DFT results

| formula | space group | case | method | result | observed |
|---|---|---|---|---|---|
| trigonal In2Al2NP3 | P3m1 | (11-20) facet, 3.8 Å thick film | PBEsol | E_surf 0.63 J m-2 | - |
| monoclinic KLiZnTe2 | C2/m | (100) facet, 18.0 Å thick film | HSE06 | conduction band minimum below the vacuum level 2.24 eV | - |
| triclinic Nb3Te5 | P1 | neutral point defect V_Nb (site 2 of 6), Te-rich environment, 32 atoms per supercell | PBEsol | formation energy -1.30 eV | - |
| tetragonal HfZr4C5 | I4/mmm | (110) facet, 4.7 Å thick film | HISS | electron work function 3.19 eV | - |
| orthorhombic TiWSi | Pnma | - | PBEsol | density of states N(E) averaged over approximately E_F ± 0.4 eV 0.474 states/eV per atom | - |
| cubic RhAsS | P2_13 | (001) facet, 11.5 Å thick film | HSE06 | ionization energy 5.42 eV | - |
| orthorhombic TaPt2 | Pnma | (001) facet, 8.5 Å thick film | r2SCAN | E_surf 2.19 J m-2 | - |
| orthorhombic YNiO3 | - | - | PBEsol | average volume per atom 10.3 Å3/atom | - |
| tetragonal TiTaCo2Al4 | P4mm | neutral point defect Ti_Ta, calculated in a cell of 32 atoms | HSE06 | density of states N(E) averaged over approximately E_F ± 0.4 eV 0.430 states/eV per atom | - |
| rhombohedral TiMoC | R3m | (11-20) facet, 4.5 Å thick film | HISS | density of states N(E) averaged over approximately E_F ± 0.2 eV 0.601 states/eV per atom | - |
| ZnTe | - | point defect Re_Zn, 1 in every 16 substituted | r2SCAN | substitutional energy 4.76 eV | - |
| Ga2Sn2Bi | P4/mbm | (100) surface, 12.8 Å film | r2SCAN+SOC | electron work function 4.05 eV | - |
| tetragonal Ti4NbRu5 | P4/mmm | (110) facet, 8.7 Å thick film | v2-sregTM | electron work function 4.60 eV | - |
| tetragonal HfO2 | P4_2/nmc | (101) facet, 11.7 Å thick film | LDA | calculated energy gap 4.01 eV | bulk HfO2 (monoclinic, P21/c): band gap 5.7 eV |
| trigonal RbGaPH | P3m1 | (11-20) facet, 3.9 Å thick film | HSE06 | conduction band minimum below the vacuum level 1.14 eV | - |
| orthorhombic Fe4GaAl3 | Pmmm | point defect Zn_Fe (next to 6 Al and 2 Ga), with 25% zinc | LDA | density of states N(E) averaged over approximately E_F ± 0.4 eV 0.889 states/eV per atom; total spin magnetic moment of the cell 0.000 Bohr magnetons; max. atomic spin moment m_s 0.000 Bohr magnetons | - |